First-principles data

PBEsol on HSE06 geometries run on 3C-SiC (F-43m), O on C's site next to a vacancy of Si, 3C polytype, charge 0, spin 1, about C3v symmetry, nucleus: O with 3 Si at 1.83 Å, part of the defect, 3.46 Å from the atom with the most spin finished: ¹⁷O hyperfine coupling (A_xx + A_yy + A_zz)/3 = 2.62 MHz, electron–nuclear dipolar coupling constant T for ¹⁷O (A∥ = A_iso + 2T) = 0.06 MHz, ¹⁷O NQCC = 6.78 MHz, spin density integrated over the atom's Voronoi cell = 0.004 electrons
PBE0-D3(BJ)/SMD//B3LYP-D4 run on Si–N scission by OH⁻(aq) in SiH2(NH2)-NHSiH3 (H-rich nitride/polysilazane cluster model), 3 extra explicit H2O, [etchant] = 1 M, associative pathway (remark: this method missed its lab check; the change with temperature is unreliable; ωB97M-V's Si-N barriers are far below those from measured etch rates) finished: per-bond log10 TST rate (rate in s⁻¹) for 1 M etchant at T = 80 °C = 3.7
ωB97X-D3(BJ) run on reactant complex of the gas-phase ligand exchange Si(CH3)3(N(CH3)2) + Zn(C2H5)2 → Si(CH2CH3)(CH3)2(N(CH3)2) + Zn(C2H5)(CH3), spin-zero state finished: d(Si–C) for the bond broken by the reaction = 1.87 Å, Si–C Mayer BO (bond cleaved in the reaction) = 1.17, d(Zn–C) for the bond broken by the reaction = 1.99 Å, Zn–C Mayer BO (bond cleaved in the reaction) = 0.96, d(Si–C) for the bond formed by the reaction = 3.89 Å, Si-C Mayer bond order (bond formed by the reaction) = 0.00
DFT (r2SCAN) run on a-InGaZnO (In:Ga:Zn = 3:1:1), O atom (bonded to 4 In and 1 Zn; 2.93 Å from the defect) at an O vacancy holding one H (charge +1; as H on metal; the missing O was bonded to 2 In and 2 Zn; nearest metals Zn at 1.8 Å, In at 2.2 Å, Zn at 2.6 Å, In at 3.1 Å and Ga at 3.1 Å) (remark: not checked against measurements; a learned potential made the glass; without the cell's charged background, about 0.2 eV higher per unit of positive charge; with the core hole its sign may differ) finished: O 1s binding energy shift in the initial-state approximation, relative to the O mean in the pristine film = -0.32 eV, initial-state oxygen 1s core-electron binding energy minus that of the same atom without the defect = 0.22 eV
r2SCAN+rVV10 run on CaZrO3 in its perovskite form, biaxially strained (001) film, ε = +2%, space group P21/m (remark: not checked against measurements) finished: effective coordination number of Zr = 6, maximum Zr displacement from the ideal position = 0.00 Å, maximum O displacement from the ideal position = 0.64 Å
HSE06 on r2SCAN geometries run on a-Ga-Zn-O (cation ratio Ga:Zn = 5:1), O atom (neighbours Ga at 1.89 Å (which has 3 O), Ga at 1.96 Å (4 O), Ga at 2.06 Å (4 O), Zn at 2.19 Å (5 O); 5.29 Å from the defect) at an O vacancy holding one H (charge 0; as H on metal; the missing O was bonded to 2 Ga and 2 Zn; nearest metals Zn at 1.8 Å, Ga at 1.9 Å, Zn at 2.2 Å, Ga at 2.3 Å and Ga at 3.2 Å) (remark: a learned potential made the glass; this form is never the stable one in HSE06) finished: s-projected atomic spin population (PAW sphere) = 0.006 electrons, p spin population ρ_p inside the atom's PAW sphere = 0.064 electrons
r2SCAN on r2SCAN+rVV10 geometries run on Ru(0001), with a quarter layer of O in hcp hollows (2×2), surface Ru atom (bonded to 9 Ru, and to Br of the adsorbate; 1.2 Å below the adsorbate-free surface's top heavy atom; one of 4 alike) beside reacted SiBr4 (split into Br2Si (on O and Ru) and 2 × Br (on Ru)), coverage 0.99 per nm² (remark: other products may be lower) finished: Bader atomic charge q(Ru) in the electronic ground state = 0.08 e, atoms-in-molecules (AIM) charge on Ru with the core vacancy present and its charge counted = -0.21 e, initial-state Ru 3d5/2 CLS range over like atoms (max − min) = 0.22 eV
DFT (r2SCAN) run on fcc Cu(110) with an ordered adlayer of one O atom per primitive surface cell, primitive surface cell (remark: the layer's order was imposed) finished: mean length of the Cu–O bonds joining the added atoms to the substrate = 1.91 Å
scalar-relativistic MP2 run on Al + Xe system (two neutral atoms in free space), lowest electronic state found, head-on collision, vs. center-of-mass energy (remark: not checked against measurements) finished: distance of closest approach at 1 eV = 2.496 Å, distance of closest approach at 3 eV = 2.148 Å, distance of closest approach at 10 eV = 1.778 Å, distance of closest approach at 30 eV = 1.450 Å, distance of closest approach at 100 eV = 1.083 Å, distance of closest approach at 300 eV = 0.804 Å
ωB97M-V//ωB97X-D3(BJ) run on the gas-phase ligand exchange MoO2Br2 + BCl3 → MoO2BrCl + BBrCl2 (remark: not checked against measurements) finished: enthalpy of the singlet transition state for step 1 of 2 relative to the separated reactants at 298 K = 36.8 kJ mol⁻¹
r2SCAN ΔSCF run on monoclinic gallium oxide, O-site Cl, charge +1, on the O site with 3 Ga at 1.84 to 1.94 Å, atom: O with 4 Ga at 1.89 to 2.06 Å, 2.9 Å from the defect (remark: such values missed their lab check) finished: O 1s XPS chemical shift vs. the equivalent site in the defect-free crystal = 0.56 eV, O 1s core-level binding energy shift relative to the average over O sites in the perfect crystal = 0.66 eV, initial-state O 1s binding-energy shift with respect to the corresponding site in the pristine crystal = 0.64 eV, final-state contribution to the O 1s core-level shift relative to the same site in the perfect crystal = -0.08 eV
PBEsol on r2SCAN geometries run on TiN (Fm-3m), Ag migration by the vacancy mechanism, on N's site, paired with a vacancy of N (remark: the same calculation in r2SCAN missed its lab check) finished: activation energy of diffusion at a fixed vacancy concentration = 3.51 eV